{"formula": "low-density amorphous structure of InGaZnO4 at 5.24 grams per cubic centimetre", "case": "Zn atom (with a share of the trapped electrons; neighbours O at 1.93 and 1.96 Å; nearest metal In at 2.60 Å; 1.67 Å from the defect) at an O vacancy (charge 0; the missing O was bonded to 1 In, 1 Ga and 1 Zn; nearest metals Zn at 1.7 Å, In at 1.7 Å, Ga at 2.8 Å, In at 3.1 Å and Ga at 3.3 Å)", "xc": "r²SCAN", "remark": "such values missed their lab check; a learned potential made the glass", "⁶⁷Zn quadrupole coupling constant (C_Q) [MHz]": 43.5, "EFG tensor asymmetry": 0.25}
{"formula": "a-SiO2 (4.1 OH/nm²)", "case": "reaction [C2F3O2]* + HfCl4 → Cl* + [C2F3O2]HfCl3 at a full inhibitor layer of CF3COOH (bound by CF3COOH + OH* → C2O2F3* + H2O; 3.4 per nm²), 1.45 nm² supercell, gas pressure 10 Pa", "xc": "transition-state theory on optB88-vdW//r²SCAN+rVV10", "remark": "not checked against measurements; an unconfirmed saddle; one patch of a glass that a learned potential made; the slab has a lower form; with estimated vibrations", "log10 of the rate constant from the adsorbed state in s⁻¹ at 250 °C": 1.2}